DFT results

With r²SCAN ΔSCF on r²SCAN+rVV10 geometries, we obtain for an O atom (in C4H11O3Si; bonded to C and Si; accepting an H bond from O) of the adsorbed product of the step O-Si(OEt)3* + H2O → O-Si(OH)(OEt)2* + EtOH (earlier: Si(OEt)4 binds at O-H and loses OEt as EtOH) on a-InGaZnO$_4$ functionalized with OH at 6.9 groups/nm² (areal coverage of 0.86 per square nanometer) (remark: its lab check passed, but had no case like this; one small patch, and a learned potential made the glass; the surface is metastable, as it has a lower form; the product may have lower forms) a core-level O 1s binding energy (from the vacuum level of the adsorbate-free surface, calibrated to one measured line) of 536.75 eV, a core-level O 1s binding-energy shift (relative to the substrate's own line) of 2.21 eV, an initial-state part of the O 1s shift (relative to the substrate's own line) of 0.41 eV and a final-state (screening) part of the O 1s shift (relative to the substrate's own line) of 1.80 eV. With r²SCAN ΔSCF on r²SCAN+rVV10 geometries, we obtain for a surface O atom (bonded to Si, and to Hf of the adsorbate; 0.3 Å below the adsorbate-free surface's top heavy atom) beside the adsorbed product of the step O-Hf(NEtMe)3* + H2S → O-Hf(NEtMe)2(SH)* + HNEtMe (earlier: Hf(NEtMe)4 binds at O-H and loses NEtMe as HNEtMe) on SiO$_2$(101) (α-cristobalite, single SiOH: 4.9 nm⁻²) (areal coverage of 0.61 per square nanometer) (remark: its lab check passed, but had no case like this; the product may have lower forms) a core-level O 1s binding energy (from the vacuum level of the adsorbate-free surface, calibrated to one measured line) of 536.38 eV, a core-level O 1s binding-energy shift (relative to the substrate's own line) of -1.60 eV, an initial-state part of the O 1s shift (relative to the substrate's own line) of -0.90 eV and a final-state (screening) part of the O 1s shift (relative to the substrate's own line) of -0.70 eV.